Computed values

crystal & case & functional & remark & result \\
\hline
polar orthorhombic (Pca21) ZrO2 with Ti on 18.8% of the cation sites & stress-free, one quasi-random Zr26Ti6O64 cell, single domain, axis 1 the long one and 3 along the polarization as counted from fluorite & GGA-PBEsol & not checked against measurements & piezoelectric coefficient e$_{31}$ -4.58 C m⁻²; piezoelectric coefficient e$_{32}$ -3.32 C m⁻²; piezoelectric coefficient e$_{15}$ -0.84 C m⁻²; piezoelectric coefficient e$_{24}$ 0.72 C m⁻² \\
HfO$_2$ (polar orthorhombic Pca2₁) doped with Mg on 3.12% of the cation sublattice and charge-balanced by vacancies on 1.56% of O sites & ε = 0% (biaxial), (111) film, Hf$_{31}$MgO$_{63}$ SQS supercell, uniform P reversal along the tetragonal-mediated path & r2SCAN+rVV10 & the tetragonal structure is distorted & anion switching displacement relative to the cations (mean) 0.541 Å; effective charge per anion over the polarisation reversal path -1.95 e \\
amorphous-phase HfF$_4$ & ligand transfer F* + Si(CH3)4 → CH3* + SiF(CH3)3, which hands CH3 to a top Hf atom (originally bonded to 6 F), periodic surface cell, 1.39 nm² in area & transition-state theory on ωB97M-V//r2SCAN+rVV10 & r2SCAN+rVV10 missed its lab check on barriers; one site of one small amorphous model; the barrier may be largely the molecule's release from another site & log10 of the rate constant (s⁻¹) from the adsorbed state at 150 °C -4.5; log10 of the rate constant (s⁻¹) from the adsorbed state at 250 °C -1.5; log10 of the rate constant (s⁻¹) from the adsorbed state at 350 °C 0.6 \\
step MoOCl$_4$* + B* → MoOCl$_3$* + BCl* on Mo(110) with a preadsorbed B coverage of 23.2 nm⁻² & slab area 1.12 × 10⁻¹⁴ cm² per cell & harmonic transition-state theory on RPBE//rev-vdW-DF2 & an adsorbed state may be short-lived; the barrier may be too high, as the path starts above the reactants' lowest state; DFT didn't follow the whole path & log10 of the forward rate coefficient in s⁻¹ per surface site at 200 °C, for unit coverages of the reactants -4.4; log10 of the forward rate coefficient in s⁻¹ per surface site at 300 °C, for unit coverages of the reactants -1.6; log10 of the forward rate coefficient in s⁻¹ per surface site at 400 °C, for unit coverages of the reactants 0.3 \\